Computed values

formula & symmetry & method & remark & adsorption energy of H by RPBE [eV] & adsorption energy of CO by RPBE [eV] & adsorption energy of H less that of CO by RPBE [eV] \\
\hline
In$_{2}$MgPd$_{2}$Sn(0001) surface & R3m, No. 160 & RPBE & relaxed again to a volume 12% larger than its try's & 0.28 & -0.33 & 0.60 \\